a threefold-coordinated Ga atom with one dangling bond and three N neighbours, near the interface between SiO₂ and the polar faces of Al₀.₂₅Ga₀.₇₅N (0.6 Å into the Al0.25Ga0.75N from interface 1, the metal face, (0001), of Al0.25Ga0.75N against SiO2, total charge 0, reaction: among the atoms of Ga-H + H2O, a step that breaks Ga-H, Ga-O and O-H and forms Al-O, Ga-O and H-H) was studied in RPBE (remark: one path at one site in one model; may include a change elsewhere in the stack; not checked against measurements), where its initial-state energy relative to the isolated neutral passivated site and gas-phase H₂O equals -0.58 eV and its relative energy of the final state (zero = neutral passivated site alone + H₂O gas) equals 0.29 eV.
Within r²SCAN+rVV10, a C dangling bond (backed by three Si) near the interface of SiO2 on the polar faces of 4H-SiC (0.8 Å into the 4H-SiC from interface 2, the C face, (000-1), of 4H-SiC against SiO2, total charge 0, reaction: C-H + H2O → C-OH + H2) (remark: one path at one site in one model; not checked against measurements) is found to have an initial-state energy relative to the isolated neutral passivated site and gas-phase H₂O of -0.46 eV and a relative energy of the final state (zero = neutral passivated site alone + H₂O gas) of 1.82 eV.
Within RPBE, the •Ge≡Ge3 defect near the GeO₂/Ge(001) interface (0.9 Å into the Ge from interface 1, total charge 0, reaction: Ge-Cl + H2O → Ge-OH + HCl) (remark: one path at one site in one model; not checked against measurements) is found to have an initial-state energy relative to the isolated neutral passivated site and gas-phase H₂O of 0.57 eV and a transition-state energy ETS referenced to the isolated neutral passivated dangling bond and H₂O(g) of 1.41 eV.